Simulation summary

Task: estimate the PBEsol result for As on the Bi site in trigonal Zr6CuBi2 [P31m, #157] (1 in 6).
Answer: density of states within about 0.4 eV of the Fermi energy 0.848 states/eV per atom

Task: estimate the PBEsol result for orthorhombic PtRh4Ni3 [Pmm2, #25].
Answer: volume per atom 12.7 Å^3/atom

Task: estimate the r2SCAN result for the (10-10) facet of hexagonal CrRh5 [P-62m, #189] (8.0 Å film).
Answer: average distance from each atom to its closest neighbor 2.559 Å, film thickness t from the outermost nuclear positions 6.561 Å and minimum distance between any two atoms 2.542 Å

Q: What does PBEsol give for cubic SrCaPtAu [F-43m, #216]?
A: The volume per atom is 23.3 Å^3/atom.

Task: estimate the HSE12 result for Bi on the Te site in hexagonal TaWS2Te2 [P-6m2, #187] (1 in 8).
Answer: density of states within about 0.4 eV of the Fermi energy 0.327 states/eV per atom

Q: What does HLE16 give for the (010) facet of double perovskite Ca2NiWO6 (11.0 Å film)?
A: The CBM depth below vacuum is 6.29 eV.

Task: estimate the HISS+SOC result for the (10-11) facet of rhombohedral RbBS2 [R-3c, #167] (11.2 Å film).
Answer: CBM depth below vacuum 2.04 eV

Q: What does r2SCAN give for Cl on the P site (3-fold site) in hexagonal Y2Ni12P7 [P-6, #174] (1 in 14)?
A: The energy of substitution is 1.19 eV.

Q: What does PBEsol give for the (110) facet of monoclinic SrReO3 [C2/m, #12] (15.6 Å film)?
A: The surface energy is 0.78 J/m2.

Task: estimate the PET-MAD-S 1.6 (machine-learned potential) result for monoclinic MgCdHg4S6 [Cm, #8].
Answer: GH 14.78 GPa, Young's modulus (Voigt–Reuss–Hill average) 40.74 GPa, highest Γ-point phonon frequency of the simulation cell 332.0 1/cm, CdHg2S3–MgHg2S3 mixing energy (Cmc21 endmembers as reference) 0.666 meV per atom, Poisson's ratio (Voigt–Reuss–Hill average) 0.378 and polycrystalline longitudinal sound velocity 3.499 km s⁻¹

Task: estimate the PBEsol result for the (110) facet of tetragonal Zr2TaFe [P4mm, #99] (10.9 Å film).
Answer: density of states within about 0.2 eV of the Fermi energy 0.984 states/eV per atom, near-EF spin polarization -2.65 % and maximum local spin moment 0.782 μ_B

Task: estimate the GAM result for Se on the I site (site 1 of 2) in orthorhombic CsCrI3 [Pbcn, #60] (1 in 24).
Answer: cell spin magnetic moment 30.91 μ_B and maximum local spin moment 3.819 μ_B

Task: estimate the HSE06 result for a neutral vacant Al site (next to 4 Co and 4 Ni) in tetragonal Co2PtNi2Al5 [P4mm, #99] (40-atom cell).
Answer: density of states within about 0.4 eV of the Fermi energy 0.255 states/eV per atom

Task: estimate the SevenNet-0 (machine-learned potential) result for BaNb2O6 [Pbam].
Answer: GH 48.03 GPa, Young's modulus (Voigt–Reuss–Hill average) 124.6 GPa, Poisson's ratio (Voigt–Reuss–Hill average) 0.297, polycrystalline longitudinal sound velocity 5.605 km s⁻¹, polycrystalline transverse sound velocity 3.010 km s⁻¹ and Debye temperature from elastic wave velocities 409.5 K

Task: estimate the MACE-MPA-0 (machine-learned potential) result for monoclinic MnZrS3 [P21/m, #11].
Answer: bulk modulus K 82 GPa

Task: estimate the r2SCAN result for a neutral Mo-on-Si antisite defect (next to 6 Co, 1 Mo and 6 Si) in rhombohedral MoCo3Si4 [R3, #146] (32-atom cell, from the pure elements).
Answer: formation energy E_f 1.70 eV